{"compound": "MgO", "system": "B–vacancy defect pair (B_{Mg}–V_{O}), charge 0, spin 1/2, about Cs symmetry, nucleus: Mg with 5 O at 2.04 to 2.11 Å, 3.9 Å from the atom with the most spin", "method": "PBEsol on HSE06 geometries", "remark": "the isotropic part lacks core polarization", "A_iso(²⁵Mg) [MHz]": -26.7, "anisotropic ²⁵Mg hyperfine coupling constant b (A∥ = a + 2b) [MHz]": -1.39}